[SevenNet-l3i5+D3(BJ) (machine-learned potential)] SrZnC2O6 in R-3, under biaxial strain of -0.75% in the (10-10) plane: energy relative to the unstrained cell = 0.472 meV/atom, mean in-plane stress, positive in tension = -0.853 GPa
[DFT (PBEsol)] MgPb4Se2S3 in Imm2: volume = 25.3 Å³/atom